Simulation summary

Task: estimate the SevenNet-0 (machine-learned potential) result for VTiCN [P4/mmm] (+1.2% shear strain between [001] and [110]).
Answer: E_strain 0.371 meV/atom and τ_shear 1.036 GPa

Task: estimate the PBEsol result for rhombohedral PdGeO₂ [R3̄m, No. 166] (+2.4% biaxial strain in the (0001) plane) (remark: doubtful).
Answer: E_strain 6.805 meV/atom

Task: estimate the MACE-MPA-0 (machine-learned potential) result for monoclinic LuTaO₄ [P2/c, No. 13] (+0.75% uniaxial strain along [100]).
Answer: E_strain 0.365 meV/atom and applied uniaxial stress (σ > 0 for tension) 1.256 GPa

Q: What does MACE-MPA-0 (machine-learned potential) give for Fe3Co6InAl2 [Immm] (-2.4% biaxial strain in the (001) plane)?
A: The E_strain is 19.17 meV/atom and the mean in-plane stress σ_∥ (positive = tensile) is -11.12 GPa.

Task: estimate the PBE result for monoclinic ZnWO₄ (+1% biaxial strain in the (001) plane, other dimensions held).
Answer: E_strain 1.598 meV/atom and mean in-plane stress σ_∥ (positive = tensile) 2.554 GPa

Task: estimate the LDA result for orthorhombic CdZnSnO₄ [Imma, No. 74] (-3% uniaxial strain along [100]).
Answer: E_strain 4.489 meV/atom and applied uniaxial stress (σ > 0 for tension) -3.866 GPa

Task: estimate the MACE-MPA-0 (machine-learned potential) result for monoclinic B₂NP [Cm, No. 8] (-0.75% biaxial strain in the (001) plane).
Answer: E_strain 0.887 meV/atom and mean in-plane stress σ_∥ (positive = tensile) -2.146 GPa

Task: estimate the PET-OMat-S (machine-learned potential) result for alpha-NiS (+1.5% uniaxial strain along [1-100]).
Answer: E_strain 0.625 meV/atom and applied uniaxial stress (σ > 0 for tension) 1.095 GPa

Q: What does r2SCAN+D4 give for trigonal Mg₂ZnO₃ [P3̄m1, No. 164] (-1.2% biaxial strain in the (0001) plane)?
A: The E_strain is 3.463 meV/atom and the mean in-plane stress σ_∥ (positive = tensile) is -5.024 GPa.

Task: estimate the PET-MAD-S 1.6 (machine-learned potential) result for orthorhombic ordered Hf₀.₂₅Zr₀.₇₅O₂ [Amm2, No. 38] (-1.5% uniaxial strain along [001]).
Answer: E_strain 2.312 meV/atom and applied uniaxial stress (σ > 0 for tension) -4.544 GPa

Q: What does PET-OMat-S (machine-learned potential) give for CuInSe2 [P-4m2] (+2% biaxial strain in the (001) plane, other dimensions held)?
A: The E_strain is 7.148 meV/atom and the mean in-plane stress σ_∥ (positive = tensile) is 2.154 GPa.

Task: estimate the PBE result for GeSnO4 [P21/c] (-0.8% biaxial strain in the (001) plane).
Answer: E_strain 1.359 meV/atom and mean in-plane stress σ_∥ (positive = tensile) -2.474 GPa

Q: What does PBEsol give for rhombohedral ordered Sc₀.₇₅Al₀.₂₅N [R3̄m, No. 166] (-2.4% uniaxial strain along [0001], other dimensions held)?
A: The E_strain is 9.288 meV/atom and the applied uniaxial stress (σ > 0 for tension) is -11.60 GPa.

Q: What does MACE-MPA-0 (machine-learned potential) give for LaNdCuO4 [I4mm] (-0.8% uniaxial strain along [110])?
A: The E_strain is 0.679 meV/atom and the applied uniaxial stress (σ > 0 for tension) is -1.907 GPa.

Q: What does GFN1-xTB (tight binding) give for rhombohedral CoNiSi₄ [R3̄m, No. 166] (+1.5% uniaxial strain along [11-20], other dimensions held)?
A: The E_strain is 1.817 meV/atom and the applied uniaxial stress (σ > 0 for tension) is 2.568 GPa.

Task: estimate the LDA result for galena (PbS) [Fm-3m] (+0.75% uniaxial strain along [001]).
Answer: E_strain 0.683 meV/atom and applied uniaxial stress (σ > 0 for tension) 1.183 GPa

Q: What does PET-MAD-S 1.6 (machine-learned potential) give for hexagonal YCd₂ [P6/mmm, No. 191] (+4.5% biaxial strain in the (11-20) plane)?
A: The E_strain is 27.88 meV/atom and the mean in-plane stress σ_∥ (positive = tensile) is 3.732 GPa.

Task: estimate the SevenNet-0+D3(BJ) (machine-learned potential) result for monoclinic TiSi₃O₈ [C2/m, No. 12] (+2.25% biaxial strain in the (010) plane, other dimensions held).
Answer: E_strain 14.97 meV/atom and mean in-plane stress σ_∥ (positive = tensile) 11.57 GPa

Task: estimate the SevenNet-l3i5 (machine-learned potential) result for orthorhombic BaTiO₃ (+2.4% biaxial strain in the (100) plane, other dimensions held).
Answer: E_strain 7.618 meV/atom and mean in-plane stress σ_∥ (positive = tensile) 3.476 GPa

Q: What does vdW-DF2 give for monoclinic ordered SnS₀.₇₅Se₀.₅Te₀.₇₅ [Pm, No. 6] (-3.6% uniaxial strain along [010]) (remark: doubtful: it includes the strain energy of another functional's geometry)?
A: The E_strain is 25.38 meV/atom.

Task: estimate the rigid-ion Morse (force field) result for GeSi2O6 [C2] (-2.4% biaxial strain in the (001) plane).
Answer: E_strain 3.818 meV/atom and mean in-plane stress σ_∥ (positive = tensile) -1.935 GPa

Q: What does MACE-MPA-0 (machine-learned potential) give for α-MnTe [P63/mmc] (+1% uniaxial strain along [1-100])?
A: The E_strain is 0.331 meV/atom and the applied uniaxial stress (σ > 0 for tension) is 0.443 GPa.

Task: estimate the PBEsol result for orthorhombic ordered Si₀.₂₅Ge₀.₇₅O₂ [Immm, No. 71] (-3% biaxial strain in the (001) plane).
Answer: E_strain 40.05 meV/atom and mean in-plane stress σ_∥ (positive = tensile) -24.66 GPa

Q: What does PBEsol give for tetragonal SiGe₂N₄ [I4̄2d, No. 122] (-1% biaxial strain in the (001) plane)?
A: The E_strain is 1.965 meV/atom and the mean in-plane stress σ_∥ (positive = tensile) is -2.782 GPa.